First-principles data

GGA-PBEsol gives the (100) surface of Zr2InAl (I-4m2) (10.4 Å film) an E_vac − EF of 3.87 eV. vdW-DF3-opt2 predicts that the (101) surface of NbV4Mn5 (P4/mmm) (11.3 Å film) has an E_vac − EF of 4.28 eV. GGA-PBEsol gives the (100) surface plane of tetragonal RhPdAs (P4/nmm, No. 129) (5.8 Å thin film) an E_vac − EF of 4.78 eV. optB88-vdW gives As substituting for Se in a sheet of GeSSe (5.56% As) (remark: doubtful) an E_vac − EF of 4.11 eV. GGA-PBEsol predicts that the (100) surface plane of cubic Ca₃Ir₄Sn₄ (I4̄3m, No. 217) (8.0 Å thin film) has an E_vac − EF of 4.35 eV. GGA-PBEsol gives the (100) surface plane of tetragonal HfVGe (P4/nmm, No. 129) (14.6 Å thin film) an E_vac − EF of 4.18 eV. HISS predicts that the (100) surface plane of tetragonal AuAg₂Sn (I4̄m2, No. 119) (6.5 Å thin film) has an E_vac − EF of 4.33 eV. DFT-LDA predicts that the (10-11) surface of Ta10Ge7 (P-31m) (8.4 Å film) has an E_vac − EF of 4.26 eV. WC gives the (100) surface of SrAuP (I41md) (10.7 Å film) an E_vac − EF of 3.30 eV. r2SCAN+SOC predicts that the (110) surface plane of cubic LaYInGa (F4̄3m, No. 216) (7.9 Å thin film) has an E_vac − EF of 3.53 eV. r2SCAN meta-GGA gives the (100) surface plane of tetragonal Rb₂NaHgF₆ (I4/m, No. 87) (12.3 Å thin film) an E_vac − EF of 7.41 eV. GGA-PBEsol gives the (010) surface plane of monoclinic YScFe₂CGe₂ (Cm, No. 8) (7.7 Å thin film) an E_vac − EF of 4.26 eV.